Calculated properties

[DFT (r2SCAN)] low-density a-InGaZnO4 model with ρ = 5.53 g·cm⁻³, O atom (neighbours Ga at 1.81 Å (which has 4 O), Ga at 1.86 Å (3 O), In at 2.14 Å (6 O); 3.06 Å from the defect) at an O vacancy (charge 0; the missing O was bonded to 1 Ga and 2 Zn; nearest metals Ga at 1.4 Å, Zn at 1.8 Å, Ga at 2.9 Å, Zn at 3.1 Å and Ga at 3.8 Å) (remark: not checked against measurements; a learned potential made the glass; with the core hole its sign may differ): initial-state oxygen 1s core-electron binding energy minus its mean value in the film without defects = -0.56 eV, O 1s BE shift (initial state only, same atom, defective minus pristine) = -0.42 eV